DFT results

Q: What does MS1 give for the monoclinic SnBiSe3(010) surface [No. 11] (8.1 Å thick layer)?
A: The electron affinity is 4.03 eV.

Task: estimate the DFT-PBEsol result for the tetragonal ordered Cd0.2Zn0.8O(100) surface [No. 82] (11.0 Å thick layer).
Answer: electron affinity 5.23 eV

Task: estimate the WC result for a (100) slab of MgBiS2Br (thickness t ≈ 13 Å (ordered-cell indices)).
Answer: electron affinity 3.89 eV

Task: estimate the DFT-PBEsol result for the tetragonal MgAg2GeO4(100) surface [No. 82] (10.0 Å thick layer).
Answer: electron affinity 5.28 eV

Q: What does HISS give for the orthorhombic Y2ScN3(010) surface [No. 71] (4.8 Å thick layer)?
A: The electron affinity is 1.62 eV.

Q: What does DFT-HSE06 give for the monoclinic Sr2SbSnP(010) surface [No. 11] (17.6 Å thick layer)?
A: The electron affinity is 3.30 eV.

Q: What does DFT-r2SCAN give for the monoclinic LiMgCl2Br(001) surface [No. 11] (9.0 Å thick layer)?
A: The electron affinity is 2.60 eV.

Task: estimate the N12 result for the rhombohedral NiGeO3(0001) surface [No. 148] (18.2 Å thick layer).
Answer: electron affinity 4.49 eV

Task: estimate the mBEEF result for the tetragonal CsAgCl2(001) surface (9.7 Å thick layer).
Answer: electron affinity 2.41 eV

Task: estimate the DFT-HSE06 result for the (010) surface of GaNbO4 [Pnc2] (9.3 Å film).
Answer: electron affinity 5.03 eV

Task: estimate the WC result for the (001) surface of BaTeS3 [Pnma] (16.5 Å film).
Answer: electron affinity 2.78 eV

Q: What does DFT-PBEsol give for the monoclinic CsRbIn2O2(010) surface [No. 8] (3.6 Å thick layer) (remark: doubtful: the cells may differ in a second way, such as a distortion that only some of them made, so their differences needn't come from the stated change)?
A: The electron affinity is 1.34 eV.

Q: What does DFT-PBEsol give for a 2D slab of MgSn3O4?
A: The electron affinity is 2.72 eV.

Q: What does DFT-r2SCAN give for a 2D slab of MoTlOCl4?
A: The electron affinity is 5.43 eV.

Task: estimate the DFT-HSE06 result for the rhombohedral LaFeO3(11-20) surface [No. 167] (10.9 Å thick layer) (remark: doubtful).
Answer: electron affinity 3.62 eV

Task: estimate the HISS result for the trigonal BaMg2FeH8(10-10) surface [No. 164] (7.8 Å thick layer).
Answer: electron affinity 1.26 eV

Q: What does HISS+SOC give for the hexagonal Sr3NBi(11-20) surface [No. 194] (10.9 Å thick layer)?
A: The electron affinity is 2.47 eV.

In the lab, AgCl (Fm-3m) shows an electron affinity of 3 eV.
Q: What does DFT-PBEsol give for the tetragonal AgCl(110) surface [No. 136] (22.5 Å thick layer) (remark: doubtful: the cells may differ in a second way, such as a distortion that only some of them made, so their differences needn't come from the stated change)?
A: The electron affinity is 4.89 eV.

Task: estimate the optPBE-vdW result for the trigonal BaPtTeO6(11-20) surface [No. 149] (5.3 Å thick layer) (remark: doubtful: the cells may differ in a second way, such as a distortion that only some of them made, so their differences needn't come from the stated change).
Answer: electron affinity 5.91 eV

Q: What does DFT-HSE06 give for the orthorhombic Ag3AsSe4(100) surface [No. 31] (15.9 Å thick layer)?
A: The electron affinity is 4.04 eV.

Q: What does r2SCAN+D3(BJ) give for a sheet of HgHI [P1] (1 layer)?
A: The electron affinity is 4.28 eV.

Task: estimate the HISS result for a 2D slab of Mo2SSe2Te (remark: doubtful).
Answer: electron affinity 3.57 eV

Task: estimate the HLE17 result for the trigonal SrCa2O3(10-10) surface [No. 164] (9.0 Å thick layer).
Answer: electron affinity 2.53 eV

Q: What does DFT-HSE06 give for the cubic AuBiTe(001) surface [No. 198] (10.3 Å thick layer)?
A: The electron affinity is 4.26 eV.

Q: What does mBEEF give for the trigonal MgSc2SnO6(10-10) surface [No. 164] (11.6 Å thick layer)?
A: The electron affinity is 3.74 eV.

Task: estimate the DFT-PBEsol result for the monoclinic SrPSe3(110) surface [No. 14] (9.2 Å thick layer).
Answer: electron affinity 4.72 eV

Task: estimate the r2SCAN+D4 result for the tetragonal Cu2InAlTe4(100) surface [No. 82] (15.2 Å thick layer).
Answer: electron affinity 3.65 eV

Q: What does HISS give for the (11-20) surface of In3Ga2As4Sb [R3m] (6.4 Å film)?
A: The electron affinity is 4.41 eV.

Task: estimate the rev-vdW-DF2 result for a sheet of WMoSSe3 [Pm] (1 layer) (remark: doubtful).
Answer: electron affinity 4.20 eV

Task: estimate the r2SCAN+D3(BJ) result for a sheet of Sr2SnI6 [C2/m] (1 layer).
Answer: electron affinity 3.48 eV

Q: What does DFT-r2SCAN give for the orthorhombic Pb2CdS3(001) surface [No. 63] (5.8 Å thick layer)?
A: The electron affinity is 3.00 eV.

Q: What does DFT-PBEsol give for the (11-20) surface of ZnWN2 [P63/mmc] (5.8 Å film)?
A: The electron affinity is 3.90 eV.